{"compound": "ordered In0.5Al0.5N", "space_group": "I-42d", "system": "(001) in-plane biaxial strain of +3.6%", "method": "LDA (VWN)", "calculated band gap [eV]": 1.14, "measured": "In0.5Al0.5N (alloy, wurtzite, P63mc): optical gap 2.56 eV (film, sputtered on sapphire, degenerate n-type 10^20-10^21 cm-3, Burstein-Moss shifted)"}